Computed values

PBEsol ΔSCF on r2SCAN+rVV10 geometries predicts that a surface O atom (bonded to H and 2 Hf; donating an H bond to O; 0.4 Å below the adsorbate-free surface's top heavy atom) beside reacted ClF3 (split into ClF (with no bond to the surface) and 2 × F (on Hf)) on aminated monoclinic HfO2(001), with 3.8 bridging NH2 and 3.8 bridging OH per nm² (coverage 0.95 per nm²) (remark: its lab check passed, but had no case like this; the surface is metastable, as it has a lower form; other products may be lower) has a binding energy Eb of the oxygen 1s level with respect to the vacuum level of the surface without adsorbates (calibrated to one measured line) of 535.92 eV and an O 1s core-level shift with respect to the substrate line of 1.11 eV. r2SCAN ΔSCF on r2SCAN+rVV10 geometries predicts that an O atom (in C5H7O2; bonded to C; accepting 2 H bonds from O) of reacted acetylacetone (enol) (split into C5H7O2 (on Zr) and H (on O)) on hydroxylated m-ZrO2(001) at a bridging OH coverage of 7.5 nm⁻² (coverage = 0.93/nm2) (remark: its lab check passed, but had no case like this; other products may be lower) has a binding energy Eb of the oxygen 1s level with respect to the vacuum level of the surface without adsorbates (calibrated to one measured line) of 536.06 eV, an O 1s core-level shift with respect to the substrate line of 1.04 eV, an initial-state component of the O 1s binding energy shift with respect to the substrate line of 0.06 eV and a final-state contribution to the O 1s core-level shift relative to the substrate peak of 0.98 eV. PBEsol ΔSCF on r2SCAN+rVV10 geometries predicts that an O atom (in ClMoO2; bonded to Mo; one of 2 alike) of the adsorbed product of the step Ge-H* + MoO2Cl2 → Ge-MoO2Cl* + HCl on hydrogen-passivated Ge(111) surface with one H per outermost Ge atom (coverage = 0.80/nm2) (remark: its lab check passed, but had no case like this; the product may have lower forms; less sure, as electrons probably drifted into a level that the hole pulls down) has a binding energy Eb of the oxygen 1s level with respect to the vacuum level of the surface without adsorbates (calibrated to one measured line) of 535.34 eV. RPBE ΔSCF on r2SCAN+rVV10 geometries gives a surface O atom (bonded to Ir, and to Si of the adsorbate; 0.8 Å above the adsorbate-free surface's top heavy atom) beside reacted SiBr4 (split into Br2Si (on Ir and O) and 2 × Br (on Ir)) on Ir(111), with a quarter layer of O in fcc hollows (2×2) (coverage 0.98 per nm²) (remark: its lab check passed, but had no case like this; other products may be lower) an O 1s BE (vs. EF, one-point calibration to experiment) of 529.25 eV.